| compound | symmetry | case | measured | functional | result |
|---|---|---|---|---|---|
| ordered Ba0.5Ca0.5FeO3 | P4/mmm, tetragonal | point defect Cd(Ca), 1/4 substitution | - | r²SCAN | substitution energy E_sub 5.0 eV |
| δ-AuSn | - | - | a = 4.322, c = 5.523 Å (hP4) | r²SCAN | length of lattice vector a 4.357 Å; unit cell dimension c 5.596 Å |
| SnGe12Si | R3m, rhombohedral | point defect Sn(Ge)^{0} (site 1 of 12), supercell of 42 atoms | - | r²SCAN | average outward breathing displacement of the defect's nearest neighbours 0.138 Å; largest atomic shift in the host crystal 0.150 Å |
| MnCuFe8Pd4Ni2 | I4/mmm, tetragonal | - | - | r²SCAN | density of states within about 0.4 eV of the Fermi energy 0.668 states/eV per atom; near-EF spin polarization -53.96 %; maximum atom-resolved spin moment 3.178 μ_B |